With r2SCAN+rVV10, we obtain for monolayer Bi2Se3 on Al(110) (remark: the sheet didn't stay whole) a unrelaxed work of separation of 1.63 J/m², a spacing of 2.19 Å, a work function of the contact of 4.13 eV and a change of vacuum level on adding the sheet of 0.646 eV.